DFT results

Task: estimate the ωB97X-D3(BJ) result for gaseous SeO3⁺ (doublet, cation of: selenium trioxide).
Answer: shortest Se-O distance (center to ligand) 1.563 Å, longest Se-O distance (center to ligand) 1.715 Å, smallest O-Se-O angle 112 degrees and largest O-Se-O angle 137 degrees